An atomically thin sheet of WTe$_2$ was studied in DFT-LDA, where its average in-plane Young's modulus of the sheet equals 99.50 N/m.
Within GGA-PBE, an atomically thin sheet of MoSe$_2$ is found to have an average in-plane Young's modulus of the sheet of 103.4 N/m.
Within revPBE+D3(BJ), an atomically thin sheet of Bi$_2$S$_3$ is found to have an average in-plane Young's modulus of the sheet of 69.50 N/m.
An atomically thin sheet of MoSeTe was studied in r²SCAN, where its average in-plane Young's modulus of the sheet equals 95.55 N/m.
Within PET-OMat-S (machine-learned potential), an atomically thin sheet of HfTiSe$_4$ is found to have an average in-plane Young's modulus of the sheet of 59.86 N/m.
Within GGA-PBEsol, an atomically thin sheet of BiSbSe$_3$ is found to have an average in-plane Young's modulus of the sheet of 64.18 N/m.
Within PET-OMAD-S (machine-learned potential), a sheet of Bi2SeTe2 is found to have an average in-plane Young's modulus of the sheet of 47.18 N/m.
An atomically thin sheet of Zn$_2$PI was studied in PET-OMAD-S (machine-learned potential), where its average in-plane Young's modulus of the sheet equals 47.18 N/m.
An atomically thin sheet of GeSb$_2$S$_4$ was studied in GGA-PBEsol, where its average in-plane Young's modulus of the sheet equals 93.37 N/m.
A sheet of In2SeS was studied in PET-OMat-S+D3(BJ) (machine-learned potential), where its average in-plane Young's modulus of the sheet equals 47.33 N/m.
Within GGA-PBEsol, an atomically thin sheet of MoTe$_2$ is found to have an average in-plane Young's modulus of the sheet of 87.69 N/m.
Within DFT-LDA, an atomically thin sheet of NiBr$_2$ is found to have an average in-plane Young's modulus of the sheet of 52.20 N/m and a maximum atom-resolved spin moment of 1.311 Bohr magnetons.
Within PET-MAD-S 1.6 (machine-learned potential), a sheet of Al2TeSe is found to have an average in-plane Young's modulus of the sheet of 63.06 N/m.
Within r²SCAN+D3(BJ), a sheet of BSb is found to have an average in-plane Young's modulus of the sheet of 93.18 N/m.
A sheet of SnS2 was studied in PET-MAD-S 1.6 (machine-learned potential), where its average in-plane Young's modulus of the sheet equals 85.86 N/m.
Within DFT-LDA, an atomically thin sheet of TiS$_2$ is found to have an average in-plane Young's modulus of the sheet of 83.07 N/m.
A sheet of MoSTe was studied in GGA-PBE, where its average in-plane Young's modulus of the sheet equals 100.3 N/m.
An atomically thin sheet of LuTlAsCl was studied in PET-MAD-S 1.6+D3(BJ) (machine-learned potential), where its average in-plane Young's modulus of the sheet equals 51.64 N/m.
Within PBE+D3, a sheet of ZnGa2S4 is found to have an average in-plane Young's modulus of the sheet of 108.8 N/m.
Within PET-MAD-S 1.6 (machine-learned potential), a sheet of Ge is found to have an average in-plane Young's modulus of the sheet of 49.82 N/m.
Within GGA-PBE, an atomically thin sheet of BiSbSeTe$_2$ is found to have an average in-plane Young's modulus of the sheet of 52.46 N/m.
Within GGA-PBEsol, an atomically thin sheet of SnSe (remark: doubtful: the cell may not be fully relaxed) is found to have an average in-plane Young's modulus of the sheet of 44.64 N/m.
An atomically thin sheet of AlBAs$_2$ was studied in DFT-LDA, where its average in-plane Young's modulus of the sheet equals 75.69 N/m.
An atomically thin sheet of GeSb$_2$Te$_4$ was studied in GGA-PBEsol, where its average in-plane Young's modulus of the sheet equals 88.91 N/m.